DFT (r2SCAN) predicts that the (041) surface of Gd2RuB6 [Pbam] (ending in B over 2 B) has a direction-averaged surface stress (tensile positive) of 2.6 N/m. DFT (r2SCAN) predicts that IrTiP (210) [Pnma, orthorhombic] (outermost layer P, subsurface Ti) has a direction-averaged surface stress (tensile positive) of 2.9 N/m. DFT (r2SCAN) predicts that BaGe (110) [Cmcm, orthorhombic] (outermost layer Ba, subsurface Ge) has a direction-averaged surface stress (tensile positive) of 1.0 N/m. DFT (r2SCAN) gives GaCoU (10-10) [P-62m, hexagonal] (outermost layer half a plane of GaCoU, subsurface Ga) a direction-averaged surface stress (tensile positive) of 1.0 N/m. DFT (r2SCAN) gives CuNa2F4 (010) [P21/c, monoclinic] (outermost layer F, subsurface Na) a direction-averaged surface stress (tensile positive) of -0.2 N/m. DFT (r2SCAN) gives Mo3Si4 (110) [I4/mmm, tetragonal] (outermost layer Mo3Si4, subsurface Mo3Si4) a direction-averaged surface stress (tensile positive) of 3.2 N/m. DFT (r2SCAN) predicts that the (100) surface of HfNiCuIn [F-43m] (ending in half a plane of NiCu over HfIn) has a direction-averaged surface stress (tensile positive) of 1.6 N/m. DFT (r2SCAN) gives Cu2CaSrAs2 (0001) [P-3m1, trigonal] (outermost layer half a plane of Ca, subsurface CuAs) (remark: The ionisation energy lies outside the usual range, so it may be wrong) a direction-averaged surface stress (tensile positive) of -0.2 N/m. r²SCAN+rVV10 predicts that AuYBaTeSe2 (130) [Cmcm, orthorhombic] (outermost layer Au, subsurface Ba) has a direction-averaged surface stress (tensile positive) of 0.6 N/m. DFT (r2SCAN) gives the (20-1) surface of CrNb2Se4 [C2/m] (ending in Se over Se and Nb) a direction-averaged surface stress (tensile positive) of 0.9 N/m. DFT (r2SCAN) gives Ni2SrP2 (001) [I4/mmm, tetragonal] (outermost layer half a plane of Sr, subsurface P) a direction-averaged surface stress (tensile positive) of 1.0 N/m. DFT (r2SCAN) gives the (110) surface of PdSe2 [C2/c] (ending in half a plane of Pd over Se) a direction-averaged surface stress (tensile positive) of -0.6 N/m. DFT (r2SCAN) predicts that FeMoTa4 (103) [P4/mmm, tetragonal] (outermost layer FeMoTa4, subsurface FeMoTa4) has a direction-averaged surface stress (tensile positive) of 3.4 N/m. DFT (r2SCAN) gives Al2Fe (001) [Fddd, orthorhombic] (outermost layer Al2Fe, subsurface Al2Fe) a direction-averaged surface stress (tensile positive) of 2.1 N/m. DFT (r2SCAN) predicts that the (10-10) surface of SmAuSn [P63mc] (ending in AuSn over 2 Sm) has a direction-averaged surface stress (tensile positive) of 0.9 N/m. DFT (r2SCAN) predicts that the (110) surface of Nb3Bi [Pm-3n] (ending in half a plane of Bi over Nb) has a direction-averaged surface stress (tensile positive) of 3.1 N/m.